Computed values

* orthorhombic Cu2CdIn2Se5 (C222_1, #20): r2SCAN meta-GGA bulk modulus B 59 GPa
* B1 cerium arsenide: r2SCAN meta-GGA ρ 6.32 g/cm³, energy relative to competing phases -294 meV atom⁻¹, E_coh 5.17 eV per atom, N(EF) 0.80 per eV per atom; vs experiment: cohesive energy 247 kcal/mol (six-coordinate structure)
* monoclinic Mg2Ge3O8 (C2/m, #12): r2SCAN+rVV10 atomic volume 10 A^3/atom
* monoclinic manganese tungstate (P2/c, #13): Boltzmann equation in r2SCAN (remark: without scattering by spins) ratio of maximum to minimum directional lattice thermal conductivity at 300 K from the Boltzmann transport equation with the r2SCAN functional 2.15, lattice contribution to the thermal conductivity along the least conducting axis at 300 K, calculated by solving the BTE with the r²SCAN functional 3.67 W/(m·K), κl,avg at T = 300 K (r²SCAN) 5.55 W/(m·K)